Computed values

crystal; case; method; remark; result
P-4m2 InAlP₂ doped with 1.4×10²¹ cm⁻³ Cd (12.5% of the In sites); atomically ordered alloy, neutral dopants on a regular lattice, r2SCAN cell of the dopant-free crystal, SOC off; TASK on r2SCAN geometries; "not checked against measurements; the band edge that is followed isn't the host's outermost in this method"; calculated host bandgap before doping 2.574 eV
AlH₃Cl* → AlH₂Cl* + H* on D0₂₃-ZrAl₃(110), Al-terminated; -; harmonic transition-state theory on rev-vdW-DF2; this method missed its lab check on barriers; "log10 of the forward rate constant in s⁻¹ at 200 °C 13.0; log10 of the forward rate constant in s⁻¹ at 300 °C 13.1; log10 of the forward rate constant in s⁻¹ at 400 °C 13.1; log10(k_rev/s⁻¹) at 300 °C, per site at unit coverages 9.9"
intermediate, acid hydrolysis of Si-O in Si(OSiH₃)(OH)₂-OSiH₃ by H₃O⁺ (aq), SiO₂ cluster model; "2 further explicit waters, etchant at 1 mol/L, associative path; at this point: adduct"; B3LYP-D4/C-PCM; -; distance between the central Si and the leaving O 1.886 Å
hydroxylated (001) surface of anatase TiO₂, bearing 4.7 terminal OH groups per square nanometre; "reaction O-Ti(OEt)3* + H2O → O-Ti(OH)(OEt)2* + EtOH (co-reactant's ligand exchange; following O-H* + Ti(OEt)4 → O-Ti(OEt)3* + EtOH; the grafted Ti is bonded to one O and one OH of the surface), surface supercell of 1.28 nm²"; ωB97M-V//r2SCAN+rVV10; r2SCAN+rVV10 missed its lab check on barriers; "Ea (relative to the adsorbed state) 0.79 eV; ΔE‡ measured from the infinitely separated reactants 0.25 eV; reverse activation barrier measured from the adsorbed final state 0.73 eV; ΔE‡_overall, largest rise from any state to a subsequent one, desorption step included 0.79 eV"